{"compound": "clean NiSi(010) surface (indexed in Pnma with b as the shortest axis)", "system": "surface Ni atom (bonded to 5 Si, and to Al of the adsorbate; 0.1 Å below the adsorbate-free surface's top heavy atom) beside intact adsorbed AlMe2Cl, θ = 0.89 nm⁻²", "method": "PBEsol ΔSCF on r2SCAN+rVV10 geometries", "remark": "its lab check passed, but had no case like this; the thin slab distorts; the surface is metastable, as it has a lower form; at best metastable, as a reacted form is lower", "core-level Ni 2p3/2 binding-energy shift (relative to the substrate's own line) [eV]": -0.35}